germanium-doped 4H-SiC (P6_3mc) with [Ge_Si] = 7.6×10²⁰ cm⁻³ (1.56% of that sublattice), periodic array of neutral dopants, site beside 4 C (hexagonal), at the undoped r2SCAN lattice, a competing form, moved to the site beside 4 C (quasi-cubic), site symmetry 3m / DFT (r2SCAN) (remark: not checked against measurements) / E − E(preferred form, site symmetry 3m): 0.03 eV / average first-shell distance around germanium: 1.955 Å / shortest nearest-neighbour bond length at the germanium atom: 1.954 Å / longest first-neighbour distance around the germanium atom: 1.957 Å / displacement of the Ge atom from its ideal lattice site: 0.01 Å
gaseous TiCl(NH2)2, name: diamidochlorotitanium / binary-encounter-Bethe (BEB) theory on Hartree-Fock orbitals with an ωB97M-V threshold (remark: not checked against measurements; Hartree-Fock's electronic state may differ from DFT's) / total electron-impact ionization cross section Q_ion(50 eV): 11.2 Å² / total electron-impact ionization cross section Q_ion(70 eV): 11.9 Å² / total electron-impact ionization cross section Q_ion(100 eV): 11.6 Å² / total electron-impact ionization cross section Q_ion(200 eV): 9.29 Å² / total electron-impact ionization cross section Q_ion(500 eV): 5.51 Å² / total electron-impact ionization cross section Q_ion(1000 eV): 3.36 Å²
amorphous Al2SiO5, reaction Si-O + HF → Si-F + H-O of one molecule with one Si-O bond, at one 1.58 Å bond picked for a low transition state, with the attacked Si bonded to 4 O, and the leaving O to 1 Si and 1 Al at an angle of 142° to the bond / PBE0-D3(BJ) on r2SCAN+rVV10 geometries (remark: not checked against measurements; a learned potential made the glass; the search is unsure in glasses with a metal) / energy of the pre-reaction complex relative to the gas-phase molecule and the bare glass: -0.59 eV
aluminum arsenide AlAs, substitutional Bi on the As site (Bi_As), Δμ_i = 0 for all elements, relative to the elemental phases / r2SCAN with HSE06 band edges (remark: not checked against measurements) / defect formation energy E^f for a mid-gap Fermi level: 1.79 eV / favored charge state for the Fermi level at the gap center: 0.00 e
α-cristobalite SiO2(101) with 4.9 single silanols per nm², etch step (*O)3Si(CF3) + HCl(g) → (*O)3SiCl + CHF3(g) (HCl replacing CF3), 1.63 nm² cell / transition-state theory on rev-vdW-DF2//r2SCAN+rVV10 (remark: r2SCAN+rVV10 missed its lab check on barriers) / log10 reaction rate (s⁻¹ per free site, from gas, 1 Torr, 25 °C): -35.3 / log10 reaction rate (s⁻¹ per free site, from gas, 1 Torr, 250 °C): -18.8 / log10 reaction rate (s⁻¹ per free site, from gas, 1 Torr, 600 °C): -10.0 / log10 of the rate constant in s⁻¹ for reaction from the adsorbed state at 25 °C: -29.3 / log10 of the rate constant in s⁻¹ for reaction from the adsorbed state at 250 °C: -11.4
gaseous BH2(AsH3), name: (arsine)dihydridoboron / B2GP-PLYP-D3(BJ)//ωB97X-D3(BJ) (remark: not checked against measurements) / vertical detachment energy of the rearranged negative ion: 3.19 eV
SrMoO3(001)/wz-AlN(0001)/SrMoO3(001) heterostructure in short circuit with SrO electrode termination at both interfaces, 8 cation planes thick, cubic perovskite SrMoO3 strained to fit the film, single domain / PBEsol with a finer k-mesh on r2SCAN+rVV10 geometries (remark: the same calculation in r2SCAN+rVV10 missed its lab check; an electrode reconstructed; an interface reacted; sensitive to spin; includes any change in the interface's bonding) / Δφ_Bn on switching P from pointing toward the electrode to pointing away from it: 3.18 eV
neutral B atom interacting with a neutral Cs atom in vacuum, lowest state identified, spin-unrestricted SCF / scalar-relativistic CCSD(T) (remark: unlike r2SCAN's) / twice the total spin projection (2S_z) at 0.6 Å: 0.00